Calculated properties

At the DFT-r2SCAN level, an In atom (bonded to 4 O; to 5 O without the defect; 2.62 Å from the defect) at an O vacancy (charge +2; the missing O was bonded to 1 In and 3 Zn; nearest metals Zn at 1.9 Å, In at 2.6 Å, Zn at 2.7 Å, Zn at 2.7 Å and Zn at 3.1 Å) in amorphous In-Zn oxide (In:Zn = 1:3) (remark: not checked against measurements; a learned potential made the glass; without the cell's charged background, about 0.2 eV higher per unit of positive charge; with the core hole its sign may differ) shows an initial-state In 1s binding-energy shift (relative to its element's mean in the defect-free film) of 0.29 eV and an initial-state In 1s binding-energy shift (relative to the same atom without the defect) of 0.30 eV.